[SevenNet-0 (machine-learned potential)] monoclinic Al₂AsGaP₂ [Cm, #8], +3% (001) biaxial strain: strain energy per atom = 16.87 meV atom⁻¹, ⟨σ∥⟩ (tension positive) = 4.048 GPa